B3LYP predicts that BaMn2P2 (space group I4/mmm) has a theoretical least direct gap of 1.82 eV.

r²SCAN gives BaCrO4 (space group Pnma) a theoretical least direct gap of 3.21 eV. Measurements on it find a band gap of 2.6 eV.

G₀W₀@PBE gives chalcopyrite AgAlTe2 (on the r2SCAN+rVV10 structure) a theoretical least direct gap of 2.07 eV. In the lab, it shows a band gap of 2.2 eV (chalcopyrite).

HSE06 gives tetragonal BH4K a theoretical least direct gap of 7.43 eV.

vdW-DF3-opt2 predicts that tetragonal AuCl3Cs perovskite has a theoretical least direct gap of 0.48 eV.

mBJ gives hexagonal Na3Sb (on the r2SCAN+rVV10 structure) a theoretical least direct gap of 1.56 eV. Experimentally, Na3Sb (P63/mmc) has a band gap of 1.1 eV (α).

G₀W₀@r2SCAN gives B3Ca5FO9 (space group Cm, #8) (on the r2SCAN structure) a theoretical least direct gap of 7.34 eV.

B3LYP gives La2O2Te (space group I4/mmm) a theoretical least direct gap of 3.50 eV.